Formula & Case & Functional & Remark & Result \\
\hline
the reaction CH3CHCHCH2* → CH2CHCHCH2* + H* on Mo(110) & - & harmonic transition-state theory on optB88-vdW//rev-vdW-DF2 & the same calculation in rev-vdW-DF2 missed its lab check on barriers & log10 of the forward rate constant in s⁻¹ (200 °C) 10.4; log10 of the forward rate constant in s⁻¹ (300 °C) 10.9; log10 of the forward rate constant in s⁻¹ (400 °C) 11.3; log10 of the backward rate constant in s⁻¹ (300 °C, per site at unit coverages) 5.9 \\
reaction Ru(C2H5)Cp(CO)2* → Ru(C2H4)Cp(CO)2* + H* on Ru(0001) precovered with 5.0 C2H5 per nm² & 1.59 nm² surface supercell & harmonic transition-state theory on rev-vdW-DF2 & this method missed its lab check on clean surfaces' barriers; the layer rearranges into a higher form than its reference, and a lower one may exist; the search may have missed a lower arrangement of the layer; may be too fast, as any rise to the separated fragments isn't counted & log10 of the forward rate constant in s⁻¹ (200 °C) 3.1; log10 of the forward rate constant in s⁻¹ (300 °C) 4.8; log10 of the forward rate constant in s⁻¹ (400 °C) 6.1; log10 of the reaction probability per collision from the gas (300 °C, if the layer doesn't block it) -6.6 \\